| formula | space group | system | method | remark | result | expt. |
|---|---|---|---|---|---|---|
| Au2YMg | P6_3/mmc | Cd replacing Mg (CdMg), 1 in 8 | DFT-PBEsol | - | energy of substitution 0.41 eV | - |
| Ru2Ba3NaO9 | P-3m1 | Cs replacing Ba (CsBa) (site 1 of 2), 1 in 6 | PBEsol+DMFT | - | maximum dynamically screened moment of a d shell in the paramagnetic state 1.692 Bohr magnetons; maximum short-time (τ = 0) d-shell moment 2.238 Bohr magnetons | - |
| ZnPt3Ti2 | C2/m | - | DFT (LDA) | - | magnetization M 0.00 μB/atom | - |
| AuLa2Ge | P2_1/m | neutral Au-on-Ge antisite (AuGe), 32-atom cell | DFT-HSE06 | - | DOS near E_F (about ±0.4 eV) 0.761 states/eV per atom | - |
| AlInS2 | I4/mcm | - | PET-MAD-S 1.6 (machine-learned potential) | - | formation energy from the elements -1.00 eV/atom | - |
| (100)-oriented Hf5CN4 surface | C2/m | 9.2 Å film | r2SCAN+SOC | doubtful: it includes the strain energy of another functional's geometry | surface energy 2.58 J/m² | - |
| K2SrZn2S4 | C2/m | Sb substituting for S (3-fold site), 1 in 24 | DFT-r2SCAN | - | energy of substitution 2.92 eV | - |
| W3Ge | Pm-3n | neutral Ge-on-W antisite (GeW), 32-atom cell, W-rich | PET-OMat-S (machine-learned potential) | - | defect formation energy 0.74 eV | - |
| Pt2Sc2Se7 | Fd-3m | - | DFT-PBEsol | - | cell volume per atom 21.6 Å3/atom | - |
| ZnCu14Mn | Amm2 | neutral vacant Cu site (VCu) (site 2 of 7), 48-atom cell, from the pure elements | DFT-r2SCAN | - | defect formation energy 1.18 eV | - |
| In2AuTi | P4/mmm | Cd replacing In (CdIn), 1 in 16 | DFT-HSE06 | - | DOS near E_F (about ±0.4 eV) 0.466 states/eV per atom | - |
| Bi2Se3 | Cm | - | SevenNet-0+D3(BJ) (machine-learned potential) | - | G_Hill 14.16 GPa; Hill-averaged Young's modulus 38.28 GPa; elastic stiffness c11 63.82 GPa; elastic stiffness c12 36.02 GPa; elastic stiffness c13 31.93 GPa; elastic stiffness c33 60.01 GPa | Bi2Se3 (R-3m): Young's modulus = 110.2 GPa (Se-deficient, Bi-rich, c-axis-oriented film on InP(111), nanoindentation) |